Computed values

HfTa2ZrSi4 (space group Pmm2) (-1% biaxial strain in the (001) plane) was studied in DFT-r2SCAN, where its lattice constant a equals 3.011 Å, its lattice constant b equals 8.421 Å, its lattice constant c equals 5.305 Å, its density equals 9.185 g/cm³, its mean distance to the nearest neighbour equals 2.707 Å and its shortest distance from Si to its first shell of neighbours equals 2.674 Å.
SnOS (space group P213) was studied in DFT-PBE, where its volume equals 16.3 Å³/atom.
tetragonal Mo1 Nb1 Ru6 (space group P4/mmm) (+1% biaxial strain in the (001) plane) was studied in DFT-r2SCAN, where its computed band gap equals 0.00 eV.
Within PET-MAD-S 1.6 (machine-learned potential), chalcopyrite CuGaS2 is found to have an elastic constant C44 of 47.09 GPa, a Poisson's ratio (Hill average) of 0.315, a longitudinal speed of sound in a polycrystal of 5.286 km/s, a transverse speed of sound in a polycrystal of 2.749 km/s and an elastic Debye temperature of 345.5 K. In experiments on it, the Debye temperature is 356 K (single crystal).
orthorhombic Na2 O1 (space group Pnma) (+1% uniaxial strain along [100]) was studied in DFT (LDA), where its electron effective mass equals 0.28 m_e.
Within DFT-r2SCAN, InGa2AlSb4 (space group Pmm2) (-0.5% uniaxial strain along [100]) is found to have an energy relative to the unstrained cell of 0.182 meV/atom and a uniaxial stress, positive in tension of -0.394 GPa.
Within DFT (LDA), tetragonal Ca4 I5 Sb1 (space group I4/mmm) is found to have a computed smallest direct gap of 1.662 eV.
rhombohedral Bi2 Cd1 Hf1 (space group R-3m) (on the lattice of CdTiBi2) was studied in DFT-PBE, where its density of states within about 0.2 eV of the Fermi level equals 0.606 states/eV per atom and its mean Fermi velocity equals 6.416 10⁵ m/s.